DFT results

Within rev-vdW-DF2, one Ta atom filling a single Al vacancy in the top atomic layer of the Al-terminated (110) facet of Al3Ti is found to have a height of Ta relative to the top atomic plane of the clean surface of 0.00 angstrom, a Ta displacement from the ideal lattice site of 0.00 angstrom, a minimum Ta–Al interatomic distance of 2.66 angstrom, a minimum Ta–Ti interatomic distance of 2.76 angstrom, an atoms-in-molecules (AIM) charge of tantalum of -0.87 e and a largest atomic displacement in the host lattice of 0.10 angstrom. one tantalum atom incorporated on the molybdenum sublattice of tetragonal MoSi2 at 3.1 Å below the silicon-terminated (112) face was studied in rev-vdW-DF2, where its height of Ta relative to the top atomic plane of the clean surface equals -3.01 angstrom, its Ta displacement from the ideal lattice site equals 0.06 angstrom, its minimum Ta–Si interatomic distance equals 2.63 angstrom, its minimum Ta–Mo interatomic distance equals 3.15 angstrom, its atoms-in-molecules (AIM) charge of tantalum equals 0.74 e and its largest atomic displacement in the host lattice equals 0.14 angstrom. Ta_Ir in IrAl(110) (Al/Ir-terminated, site depth 4.4 Å) was studied in rev-vdW-DF2, where its height of Ta relative to the top atomic plane of the clean surface equals -4.26 angstrom, its Ta displacement from the ideal lattice site equals 0.17 angstrom, its minimum Ta–Al interatomic distance equals 2.72 angstrom, its minimum Ta–Ir interatomic distance equals 2.81 angstrom, its atoms-in-molecules (AIM) charge of tantalum equals 0.48 e and its largest atomic displacement in the host lattice equals 0.23 angstrom. Within rev-vdW-DF2, RuSi(110) (CsCl prototype, Ru/Si termination) with Ta on one Si site 4.2 Å deep is found to have a height of Ta relative to the top atomic plane of the clean surface of -4.16 angstrom, a Ta displacement from the ideal lattice site of 0.05 angstrom, a minimum Ta–Ru interatomic distance of 2.56 angstrom, a minimum Ta–Si interatomic distance of 2.93 angstrom, an atoms-in-molecules (AIM) charge of tantalum of 1.34 e and a largest atomic displacement in the host lattice of 0.12 angstrom. Within rev-vdW-DF2, substitutional Ta at the Nb site 4.1 Å below the Si-terminated NbSi2(10-12) surface is found to have a height of Ta relative to the top atomic plane of the clean surface of -4.14 angstrom, a Ta displacement from the ideal lattice site of 0.00 angstrom, a minimum Ta–Si interatomic distance of 2.62 angstrom, a minimum Ta–Nb interatomic distance of 3.19 angstrom, an atoms-in-molecules (AIM) charge of tantalum of 0.82 e and a largest atomic displacement in the host lattice of 0.01 angstrom. Within rev-vdW-DF2, Ta in place of one Si atom in the top plane of the Co/Si-terminated CoSi(100) surface is found to have a height of Ta relative to the top atomic plane of the clean surface of 0.23 angstrom, a Ta displacement from the ideal lattice site of 0.25 angstrom, a minimum Ta–Co interatomic distance of 2.43 angstrom, a minimum Ta–Si interatomic distance of 2.71 angstrom, an atoms-in-molecules (AIM) charge of tantalum of 0.96 e and a largest atomic displacement in the host lattice of 0.07 angstrom. Within rev-vdW-DF2, the Si-terminated PtSi(011) surface with one Si atom at 3.1 Å depth replaced by Ta (axes b < a < c) is found to have a height of Ta relative to the top atomic plane of the clean surface of -2.80 angstrom, a Ta displacement from the ideal lattice site of 0.35 angstrom, a minimum Ta–Pt interatomic distance of 2.52 angstrom, a minimum Ta–Si interatomic distance of 2.99 angstrom, an atoms-in-molecules (AIM) charge of tantalum of 1.61 e and a largest atomic displacement in the host lattice of 0.50 angstrom. Within rev-vdW-DF2, Ta in place of one Al atom in the top plane of the Al-terminated θ-CuAl2(001) surface is found to have a height of Ta relative to the top atomic plane of the clean surface of -0.05 angstrom, a Ta displacement from the ideal lattice site of 0.21 angstrom, a minimum Ta–Al interatomic distance of 2.73 angstrom, a minimum Ta–Cu interatomic distance of 2.76 angstrom, an atoms-in-molecules (AIM) charge of tantalum of -0.29 e and a largest atomic displacement in the host lattice of 0.94 angstrom. Within rev-vdW-DF2, the Si-terminated tetragonal WSi2(112) surface with one Si atom at 2.5 Å depth replaced by Ta is found to have a height of Ta relative to the top atomic plane of the clean surface of -2.42 angstrom, a Ta displacement from the ideal lattice site of 0.13 angstrom, a minimum Ta–Si interatomic distance of 2.65 angstrom, a minimum Ta–W interatomic distance of 2.66 angstrom, an atoms-in-molecules (AIM) charge of tantalum of 0.88 e and a largest atomic displacement in the host lattice of 0.49 angstrom. Within rev-vdW-DF2, substitutional Ta at a lattice site 2.3 Å below the stepped Ru(10-15) surface is found to have a height of Ta relative to the top atomic plane of the clean surface of -2.24 angstrom, a Ta displacement from the ideal lattice site of 0.05 angstrom, a minimum Ta–Ru interatomic distance of 2.55 angstrom, an atoms-in-molecules (AIM) charge of tantalum of 1.29 e and a largest atomic displacement in the host lattice of 0.08 angstrom. a single tantalum atom substituted into the palladium lattice 1.9 Å beneath the (100) face was studied in rev-vdW-DF2, where its height of Ta relative to the top atomic plane of the clean surface equals -1.85 angstrom, its Ta displacement from the ideal lattice site equals 0.08 angstrom, its minimum Ta–Pd interatomic distance equals 2.69 angstrom, its atoms-in-molecules (AIM) charge of tantalum equals 1.58 e and its largest atomic displacement in the host lattice equals 0.05 angstrom. the Si-terminated CoSi2(111) surface with one Si atom at 1.5 Å depth replaced by Ta was studied in rev-vdW-DF2, where its height of Ta relative to the top atomic plane of the clean surface equals -1.28 angstrom, its Ta displacement from the ideal lattice site equals 0.18 angstrom, its minimum Ta–Co interatomic distance equals 2.35 angstrom, its minimum Ta–Si interatomic distance equals 2.64 angstrom, its atoms-in-molecules (AIM) charge of tantalum equals 1.15 e and its largest atomic displacement in the host lattice equals 0.18 angstrom.